Formula & System & Functional & Remark & Activation barrier from the adsorbed reactant [eV] & Energy of the transition state relative to the gas-phase reactant [eV] \\
\hline
loss of one H atom from adsorbed Rh(CH2CHCH2)3 to the Rh(211) surface, leaving Rh(CH2CHCH2)2(CH2CHCH)* and H*, at an oxygen precoverage of 7.9 atoms per nm² & 1.78 nm² cell & r2SCAN+rVV10//rev-vdW-DF2 & the same calculation in rev-vdW-DF2 missed its lab check on clean surfaces' barriers; the slab's lower magnetic state isn't used & 0.34 & -2.18 \\